Computed values

| Formula | Space group | Case | Theory | Remark | Result |
|---|---|---|---|---|---|
| CsSrSi2NH6F22 | P1 | - | r2SCAN | - | modulus of rigidity (G) 4 GPa; Young's modulus E 11 GPa |
| ZnGa2SiN4 | Pc | - | r2SCAN | - | mass per unit volume 5.55 g/cc; energy above the lowest-energy combination of other phases 9 meV/atom; cohesive energy Ec 4.67 eV atom⁻¹ |
| Ni3Mo8N12 | R-3 | - | r2SCAN | - | compression modulus 304 GPa |
| Sc2V2SnGe | I4mm | - | PBEsol | - | average volume per atom 17.9 Å^3/atom |
| V14Mo31N48 | P-31m | - | r2SCAN | - | compression modulus 348 GPa |
| RbHg2Cd2As3 | Pmmm | (012) face | r2SCAN+rVV10 | - | surface energy per unit area 0.32 J/m^2 |
| Ba2Si5N8 | Pmn21 | (112) face | r2SCAN | may be polar | surface energy per unit area 1.91 J/m^2 |
| SrIrO4 | P2/c | - | r2SCAN | - | mass per unit volume 6.75 g/cc; energy above the lowest-energy combination of other phases 43 meV/atom; cohesive energy Ec 4.97 eV atom⁻¹ |
| Cr3ReO8 | P-3m1 | - | HSE06 | - | computed VBM–CBM gap 1.00 eV |
| ZrNbMoN5 | P-1 | - | r2SCAN | - | mass per unit volume 5.45 g/cc; energy above the lowest-energy combination of other phases 134 meV/atom; cohesive energy Ec 6.13 eV atom⁻¹ |
| CuMgNiCoSe4 | P4/nmm | - | r2SCAN+rVV10 | - | average volume per atom 17.4 Å^3/atom |
| Fe4S3 | P63 | - | r2SCAN+rVV10 | - | mass per unit volume 4.42 g/cc; energy above the lowest-energy combination of other phases 72 meV/atom; cohesive energy Ec 4.52 eV atom⁻¹ |
| YMoAlC | Amm2 | - | r2SCAN | the magnetic order is undecided | net magnetization 0.06 μB per atom |
| In4As2S3 | Cc | - | r2SCAN+rVV10 | - | net magnetization 0.00 μB per atom |
| CaIr3 | P3m1 | - | r2SCAN | - | average volume per atom 17.0 Å^3/atom |
| GaSi5 | P-6m2 | - | r2SCAN | - | net magnetization 0.00 μB per atom |